Simulation summary

Mn5V3 (Cmmm), on the lattice of Mo5V3
functional: PBEsol
remark: doubtful
net magnetic moment: 0.87 μB per atom

MnReIr8 (P4/m), spins parallel
functional: AM05
net magnetic moment: 0.23 μB per atom

Cs3FeO4 (I4/mmm)
functional: PBEsol+SOC
net magnetic moment: 0.62 μB per atom

FeNi9Zn2 (P4/mmm), at 2.5 GPa
functional: MGGAC
net magnetic moment: 0.66 μB per atom

NiGeO3 (Cmcm)
functional: vdW-DF-cx
net magnetic moment: 0.40 μB per atom

Cd3MnS3Se (Amm2)
functional: r2SCANh
net magnetic moment: 0.62 μB per atom

Cs2CrBr6 (Fm-3m), +3% uniaxial strain along [110], other dimensions held
functional: r2SCAN
net magnetic moment: 0.26 μB per atom

HfZr2VTe8 (P2/m)
functional: HSE06+D3(BJ)
net magnetic moment: 0.14 μB per atom

CoAl2SO8 (Cmmm), -1.6% biaxial strain in the (001) plane
functional: HSE06
net magnetic moment: 0.08 μB per atom

CaFe2Si2 (I4/mmm), at 2 GPa
functional: r2SCAN
net magnetic moment: 0.80 μB per atom

MnFe3Co3Ni (P4mm)
functional: r2SCAN
net magnetic moment: 2.32 μB per atom

MnFe2Ga (P4/mmm)
functional: LDA
net magnetic moment: 1.36 μB per atom